| Compound | Symmetry | System | experiment | Functional | Result |
|---|---|---|---|---|---|
| ordered Mg0.8Zn0.2Se | Cmc2_1 | - | - | DD-RSH-CAM with spin-orbit coupling | calculated difference between the lowest direct and fundamental band gaps (E_dir − Eg) in DD-RSH-CAM 0.00 eV |
| chalcopyrite GaCuTe2 | - | temperature: 600, carriers: electrons, doping: 19 | - | r²SCAN | relative contribution of polar optical phonons to electron scattering in the pure crystal at 600 K 76 %; polar optical phonon scattering rate of electrons in the pure crystal at 600 K 22.3 per ps; electron conductivity σn at 600 K (10¹⁹ electrons/cm³, AMSET) 250 S/cm; CBM deformation potential E_def 7.0 eV; optical dielectric constant (AMSET input) 11.5 |
| HgMg2Se3 | Cc | - | - | HSE | calculated lowest direct bandgap 2.20 eV |
| Sn4Ga2Mn6Tm(0001) | P6/mmm | - | - | r²SCAN | surface energy γ 0.83 J/m2 |
| ThK2Te3 | C2/m | - | - | HSE | volume 39.5 A^3/atom |
| BiAg2O3 | Pnn2 | - | - | r²SCAN | G 13 GPa; Young's modulus 37 GPa |
| Y2N | R-3m | - | - | r2SCAN, with independent particles | extinction coefficient k of the film at 365 nm 1.13; optical constant n of the film at a wavelength of 365 nm 1.98 |
| TiGeO4 | P-421m | - | - | HSE | magnetic moment 0.00 μ_B/atom |
| In5CuS8(210) | F-43m | - | - | r²SCAN | surface energy γ 0.46 J/m2 |
| Ga2ZnO4 | Fd-3m | temperature: 300 | thermal conductivity 22.1 W/(m K) (spinel, single crystal, 298 K) | Boltzmann equation in PET-OMat, on a structure that the potential relaxed and DFT didn't | orientationally averaged κph at T = 300 K from the BTE with MLIP force constants 18.51 W/m·K; κL along the highest-κL direction (BTE, MLIP, 300 K) 18.51 W/m·K; κL along the lowest-κ direction at 300 K (MLIP, BTE) 18.51 W/m·K; lattice thermal conductivity anisotropy ratio κ_max/κ_min at 300 K (BTE, machine-learned potential) 1.00; directionally averaged lattice thermal conductivity κL of the isotopically pure crystal at 300 K from the phonon BTE with an ML potential 18.76 W/m·K; phonon ⟨Γ/ω⟩ at 300 K (MLIP, BTE) 1.74 % |
| InGeTe | R-3m | - | - | vdW-DF3-opt2 | volume 31.4 A^3/atom |
| CuPt2Ca2 | Immm | - | - | r²SCAN | volume 20.3 A^3/atom |
| SnCu3 | Cmcm | - | - | r²SCAN | magnetic moment 0.00 μ_B/atom |
| kravtsovite (Ag2PdS) | - | (010) surface | - | r2SCAN+rVV10 | work function 4.63 eV |
| ordered Mg0.2Zn0.8S | P3m1 | - | - | HSE | ε∞ 4.80; lowest zone-centre optical mode frequency 26 cm⁻¹; maximum phonon frequency ω_max at Γ (with NAC) 417 cm⁻¹ |
| SnIn5Sb3Te | P1 | - | - | r2SCAN+rVV10 | smallest zone-centre mode Grüneisen parameter γi (ω > 50 cm⁻¹) -0.71; −∂ln ω/∂ln V of the highest-frequency phonon at Γ 1.38; dω/dP of the highest Raman-active mode 6.27 cm⁻¹ per GPa; pressure derivative of the highest zone-centre vibrational frequency 6.27 cm⁻¹ per GPa; maximum zone-center phonon frequency without the nonanalytic correction 193 cm⁻¹; bulk modulus K under hydrostatic loading 42 GPa |
| Ir2Mg2Ge | Immm | - | - | GGA-PBEsol | B0 130 GPa |
| B2 AlCo | - | - | - | GGA-PBEsol | volume 11.2 A^3/atom |
| cubic AlLaO3 | - | - | - | r2SCANh | magnetic moment 0.00 μ_B/atom |
| karrooite (Ti2MgO5) | - | - | - | r2SCAN, from the elastic constants | polycrystalline longitudinal sound velocity 8.82 km s⁻¹; polycrystalline transverse sound velocity 4.67 km s⁻¹; Debye characteristic temperature from elastic data 690 K |
| NdCo2Ge2 | I4/mmm | wavelength: 633, thickness: 10 | - | PBEsol, from the optical spectrum | plasma frequency ωp of the free electrons 3.85 eV |
| malayaite (SnCaSiO5) | - | - | - | a fit to the RPA's screening (on r2SCAN's bands) | reciprocal screening length 1.43 Å⁻¹ |
| Fe3MgHo2 | R-3m | - | - | r²SCAN | crystal density 7.99 g/cc; energy above the convex hull of competing phases 176 meV per atom; density of states at the Fermi level 0.55 per eV per atom |
| ZnCu2SiTe4 | I-42m | - | band gap 1.47 eV (tetragonal), density 5.77 g/cm³ (stannite, 300 K, X-ray) | HSE06+D3 | calculated lowest direct bandgap 1.30 eV; calculated band gap with SOC 0.95 eV; crystal density 5.95 g/cc; energy above the convex hull of competing phases -7 meV per atom |
| AgIrNd2(10-1) | P2_1/m | - | - | r²SCAN | surface energy γ 0.89 J/m2 |
| thortveitite-type Cd2As2O7 | C2/m | - | - | HSE06, on the structure from r2SCANh, of the electrons alone, at long wavelengths | refractive index from the HSE06 hybrid functional 1.790; optical birefringence from the HSE06 hybrid functional 0.040 |
| GaFeTa4(111) | P4/mcc | - | - | r²SCAN | work function 4.18 eV |
| Sn11Pd4Li3 | Amm2 | - | - | r²SCAN | r2SCAN plasma frequency 3.56 eV; line resistivity at 8 nm linewidth and 300 K (square cross-section, r2SCAN) 58.4 micro-ohm cm; Ziman resistivity ρe-ph at T = 77 K (r²SCAN) 8.50 micro-ohm cm; τ_Drude (300 K, r2SCAN) 9.3 fs; r2SCAN phonon-limited TCR at 300 K 0.347 % per K; maximum-to-minimum directional resistivity ratio 1.47 |
| Pt2Ge | I4/mmm | - | - | r²SCAN | G 57 GPa; Young's modulus 155 GPa |
| Mo2CrLiO8(01-1) | P-1 | - | - | r2SCAN+U | ionization potential (IP) 7.73 eV |
| Sc5Sb4Se(010) | Immm | - | - | r2SCAN+rVV10 | work function 3.93 eV |
| chalcopyrite SnBeP2 | - | - | - | r²SCAN | G 55 GPa; Young's modulus 134 GPa |